{"compound": "Ti-Al compound TiAl", "space_group": "#51", "system": "(0 1 0) facet, 5.8 Å thick", "method": "MACE-MPA-0 (machine-learned potential)", "surface energy [J/m2]": 1.52}
{"compound": "InPb2I5", "space_group": "Fmmm", "system": "neutral I vacancy (14-fold site), 32-atom cell", "method": "LDA", "remark": "doubtful", "total magnetization of the cell [μB]": 0.020, "largest single-site spin moment (m_max) [μB]": 0.007}
{"compound": "Ni-Cu-Zn compound Ni4Cu4Zn", "space_group": "#139", "system": "(0 0 1) facet, 7.1 Å thick", "method": "HSE", "calculated energy gap [eV]": 0.00}
{"compound": "Fe2AgS3 (iron silver sulfide)", "space_group": "#64", "method": "r2SCAN+rVV10", "enthalpy of formation [eV/atom]": -0.22}
{"compound": "Ag2CuSnSe4 (silver copper tin selenide)", "space_group": "#121", "system": "neutral Se-on-Sn antisite, calculated in a cell of 32 atoms", "method": "HSE", "N(E) within ~0.4 eV of E_F [states/eV per atom]": 0.427}
{"compound": "tetragonal double perovskite Cs2AgAuCl6", "system": "(1 0 0) facet, 14.4 Å thick", "method": "HISS+SOC", "calculated smallest direct gap [eV]": 2.636}
{"compound": "Pt-Au-Ga compound PtAuGa2", "space_group": "#164", "system": "neutral Ga-site vacancy, 36-atom supercell, referenced to the pure elements", "method": "GGA-PBEsol", "E_form [eV]": 1.69}
{"compound": "In3P2As", "space_group": "Pmm2", "method": "r²SCAN", "mean atomic volume [Å³ per atom]": 26.6}
{"compound": "BaSrGe2N4", "space_group": "#82", "method": "GGA-PBEsol", "effective mass of electrons [m0]": 0.30}
{"compound": "Ti3MoN2 (titanium molybdenum nitride)", "space_group": "#12", "method": "r2SCAN+SOC", "enthalpy of formation [eV/atom]": -1.16}
{"compound": "Pd-Au compound Pd5Au", "space_group": "#12", "system": "(1 0 0) facet, 4.5 Å thick", "method": "r²SCAN", "nearest-neighbor distance averaged over all atoms [angstrom]": 2.767, "slab thickness between the outermost nuclei [angstrom]": 2.504, "shortest nearest-neighbor distance [angstrom]": 2.753}
{"compound": "Ir-Pt compound Ir2Pt", "space_group": "#63", "system": "Ni dopant on a Pt site, 1/12 substitution", "method": "r²SCAN", "substitutional energy [eV]": -0.10}